Compound & Symmetry & System & Functional & Remark & Result \\
\hline
InSe$_3$ & P1, No. 1 & - & r2SCAN+rVV10 & - & exfoliation energy per unit area 17.8 meV/Å²; exfoliation energy E$_{exf}$ 80 meV per atom; work function difference ΔΦ between the two faces of the monolayer 0.08 eV; geometric thickness of one layer (without vdW radii) 4.63 Å \\
YAgSi & P-62m & (0001) surface, ending in Ag3Si2 over Y3Si & r2SCAN & - & electron work function 4.8 eV \\
BaSe$_3$(001) surface & P$\bar{4}$2$_1$m, No. 113 & terminated by 2 Se over Se, from the bulk band edges & HSE06 & - & ionisation energy 6.4 eV \\
HoSe$_2$(111) surface & P4/nmm, No. 129 & terminated by Ho over Se & r2SCAN & - & electron work function 4.7 eV \\
β-Y$_2$Si$_2$O$_7$ & C2/m, No. 12 & Cl substituting for O, 2c site (0, 0, 0.5) & DD-RSH-CAM & further charges may be stable & (+/-) charge transition level above the VBM 7.50 eV; (+/-) charge transition level below the CBM 1.13 eV \\
BaTe$_2$F$_{10}$ & C2/c, No. 15 & F self-interstitial, under the most favorable growth conditions for the defect & r2SCAN+rVV10 with HSE06 band edges & - & defect formation energy with E$_F$ halfway between the VBM and CBM 0.52 eV \\
AuAlSe2 & Ibam & Se on Al's site & HSE06 & further charges may be stable & (-/3-) charge transition level above the VBM 1.44 eV; (-/3-) charge transition level below the CBM 0.59 eV \\
SnI$_2$(100) surface & C2/m, No. 12 & terminated by I over I and Sn, from the bulk band edges & r2SCAN+rVV10 & - & CBM depth below vacuum 3.9 eV \\